formula; symmetry; case; theory; remark; result
InAl₅; P2/m, no. 10; using the CdAl₅ cell parameters; PBE; -; "⟨dNN⟩ 2.829 Å; mean distance between the indium site and the 12 closest atoms 2.974 Å"
WMo₂ReS₈; P6̄m2, no. 187; +3% [112̄0] uniaxial strain, lateral dimensions fixed; PBE+D3(BJ); -; "⟨dNN⟩ 2.395 Å; shortest Re–neighbor distance in the first coordination shell 2.383 Å; distance from Re to its farthest first-shell neighbor 2.392 Å"
LuCoMnSi₂; I4̄m2, no. 119; using the PrCoMnSi₂ cell parameters; PBEsol; -; "⟨dNN⟩ 2.431 Å; mean distance between the lutetium site and the 18 closest atoms 3.116 Å"
Ti6IrAu; Pm-3; +3% uniaxial strain along [001], other dimensions held; PBEsol; -; "⟨dNN⟩ 2.561 Å; shortest Ti–neighbor distance in the first coordination shell 2.446 Å; distance from Ti to its farthest first-shell neighbor 3.127 Å"
NbRh; Pmma, no. 51; +2% [010] uniaxial strain, lateral dimensions fixed; r2SCAN; -; "⟨dNN⟩ 2.753 Å; shortest Nb–neighbor distance in the first coordination shell 2.753 Å; distance from Nb to its farthest first-shell neighbor 3.018 Å"
YLuSi2O7; C2; +2.25% uniaxial strain along [010], other dimensions held; PBEsol; -; "⟨dNN⟩ 1.751 Å; shortest Y–neighbor distance in the first coordination shell 2.248 Å; distance from Y to its farthest first-shell neighbor 2.338 Å"
Mg₂SiSe₆S; -; two-dimensional structure, isotropic in-plane strain of +0.75%; PBE; doubtful: the cells may differ in a second way, such as a distortion that only some of them made, so their differences needn't come from the stated change; "⟨dNN⟩ 2.361 Å; z_max − z_min of the atomic positions 3.393 Å; shortest Si–neighbor distance in the first coordination shell 2.267 Å; distance from Si to its farthest first-shell neighbor 2.337 Å"
LiAuGa₂; Fm3̄m, no. 225; using the LiIrGa₂ cell parameters; PBEsol; -; "⟨dNN⟩ 2.613 Å; mean distance between the gold site and the 8 closest atoms 2.613 Å"
Ge₃S₂Se₄; -; two-dimensional structure; PBEsol; -; "⟨dNN⟩ 2.474 Å; z_max − z_min of the atomic positions 3.063 Å; unit-cell parameter a 3.500 Å; lattice constant b 18.26 Å; mean distance between the germanium site and the 6 closest atoms 2.503 Å"
CoAgP₄; P2₁/c, no. 14; using the CoAgAs₄ cell parameters; PBE; -; "⟨dNN⟩ 2.292 Å; mean distance between the phosphorus site and the 4 closest atoms 2.462 Å"
CrN; P6₃/mmc, no. 194; using the MoN cell parameters; PBE; -; "⟨dNN⟩ 2.179 Å; mean distance between the chromium site and the 6 closest atoms 2.179 Å"
MgGeO₂; P4mm, no. 99; using the MgSnO₂ cell parameters; rev-vdW-DF2; -; "⟨dNN⟩ 2.026 Å; mean distance between the germanium site and the 4 closest atoms 2.155 Å"